| compound | case | functional | remark | log10 of the equilibrium fractional coverage by the intact molecule, ignoring reactions (250 °C) |
|---|---|---|---|---|
| non-crystalline HfO$_{2}$ with 6.7 surface OH groups per square nanometer | tetrakis(dimethylamido)hafnium adsorbed on a full inhibitor layer of (dimethylamino)dimethyl(3,3,3-trifluoropropyl)silane (bound by SiMe2(C2H4CF3)(NMe2) + H* → SiC5H10F3* + C2H7N; 1.7 per nm²), less one molecule per cell,, cell footprint 1.19 nm², gas pressure set to 10 Pa | transition-state theory on optB88-vdW//r2SCAN+rVV10 | not checked against measurements; one patch of a glass that a learned potential made; with estimated vibrations | -1.0 |